With r²SCAN-D4/SMD//B3LYP-D4 with no outer waters, we obtain for the aqueous equilibrium [SiO2F2]²⁻ + HF + H2O ⇌ [SiF3(OH)3]²⁻ (remark: not checked against measurements, and ωB97M-V/SMD's mean absolute error on binding constants is 8.1 log units) a log_10 K (25 °C) of 12.2.
Calculations on the aqueous equilibrium [Sb(HO2)2(OH)4]⁻ + H2O2 ⇌ [Sb(HO2)3(OH)3]⁻ + H2O (ligand, in any protonation state: peroxide) with LC-ωPBE-D3(BJ)/SMD//B3LYP-D4 with no outer waters (remark: not checked against measurements, and ωB97M-V/SMD's mean absolute error on binding constants is 8.1 log units) yield a log_10 K (25 °C) of -2.4.